Compound	Symmetry	Functional	Remark	Result
SmMgTl	P-62m	DFT (r2SCAN)	4f moments left out	net magnetic moment 0.00 μB per atom
BaMoO3	P21/m	r2SCAN+U	-	largest atomic moment 1.04 μB; magnetisation 0.00 T; lead of parallel spins over the best other order -93 meV per magnetic atom
Pb2ZrO4	I4/mmm	r2SCAN+rVV10	-	shear modulus 39.5 GPa; Young's modulus 96.3 GPa
Li2Ba(O2)2	I-42d	DFT (r2SCAN)	-	net magnetic moment 0.00 μB per atom